Calculated properties

compound  space group  system  theory  remark  result  lab value
Co1 Ni1 Si2  Pmc2_1  -  DFT-PBE  -  computed band gap 0.00 eV  -
cubic rubidium hexabromostannate(IV)  -  (111) surface, 12.7 Å film  PET-MAD-S 1.6 (machine-learned potential)  -  surface formation energy 0.08 J/m^2  -
Al1 N4 Sc3  C2/m  (010) surface, 7.8 Å film  DFT-PBE  -  computed lowest direct band-gap energy E_dir 0.664 eV  -
Al8C4S3O  R3m  -  DFT-PBEsol  doubtful  hole effective mass mh* harmonically averaged over directions 0.485 m₀  -
B2 Co1 W2  Immm  (100) surface, 6.3 Å film  RPBE  -  DOS near EF (about ±0.2 eV) 0.550 states/eV per atom  -
Cd3 Ga2 O6  Cm  neutral O vacancy (site 2 of 6), 33-atom cell, from the pure elements  DFT-PBEsol  -  ΔEf 1.75 eV  -
C1 Hf4 N4 Zr1  R3m  As-for-N substitution (site 4 of 4), 25% As  SCAN  -  DOS near EF (about ±0.4 eV) 0.314 states/eV per atom  -
vanadium(IV) oxide(R)  -  (100) surface, 9.2 Å film  DFT-PBEsol  -  work function φ 5.70 eV  VO2 (P21/c): work function 4.81 eV
Hg2CuTi-type Cr2CoAl  -  (110) surface, 4.0 Å film  DFT-PBE  doubtful  average nearest-neighbor distance 2.182 Å; slab thickness between the outermost nuclei 2.630 Å; minimum atomic pair distance r_min 1.995 Å  -
As2 Co1 Li2 Mn1  P-4m2  -  PET-OMat-S (machine-learned potential)  -  ΔHf -0.50 eV atom⁻¹  -
Cd3 Te4 Zn1  P-43m  -  DFT-PBE  -  frequency of the highest optical mode at Γ in the computed cell 152.5 cm^-1  -
HfS2  P63/mmc  sheet, 1 layer  hybrid DFT (HSE06)  -  ionization potential 7.58 eV  -